Calculated properties

RPBE predicts that Si substituting for Ni at the coincidence interface of Si-terminated NiSi2(111) with N-terminated TiN(111) (Γ = 1/0.88 nm⁻² (antisite atoms), 7:12 surface-cell registry, azimuthal rotation 10.9°, TiN strained -2.8% and -2.8%) (remark: the same calculation in r2SCAN missed its lab check; an idealized interface, with no sites tried inside the TiN; the conductor would break within itself first; the fracture surfaces are metastable) has a Rice–Wang ΔW per antisite atom segregated to the NiSi2 fracture surface (negative if embrittling) of -1.32 eV.

r2SCAN meta-GGA predicts that Si substituting for Mo at the coincidence interface of tetragonal MoSi2(110) with Ti(0001) (one antisite atom per 0.71 nm², matched at 4:9 surface cells, rotated by 0.1°, Ti strained by 2.8% and 2.5%) (remark: this method missed its lab check; an idealized interface, with no sites tried inside the Ti; the conductor would break within itself first) has a Rice–Wang ΔW_sep per antisite atom, antisite on the Ti fracture surface (negative = embrittling) of 0.09 eV and a change in the work of separation per area (antisite atom on the Ti fracture surface) of 0.02 J/m².

r2SCAN meta-GGA gives Ru on the Al site at the coincidence interface between RuAl(110) and O-terminated α-quartz SiO2(0001) (Γ = 1/1.26 nm⁻² (antisite atoms), 10:6 surface-cell registry, azimuthal rotation 0°, SiO2 strained 1.1% and -1%) (remark: this method missed its lab check; an idealized interface, with no sites tried inside the SiO2; the partner has distorted; the host has moments that may be an artifact; the interface was relaxed in a higher electronic state; the conductor would break within itself first; the fracture surfaces are metastable; the bare oxygen-rich face may have a lower form) a Rice–Wang ΔW per antisite atom segregated to the RuAl fracture surface (negative if embrittling) of -0.35 eV and a change in work of separation normalised per unit area, antisite on the RuAl fracture surface of -0.04 J m⁻².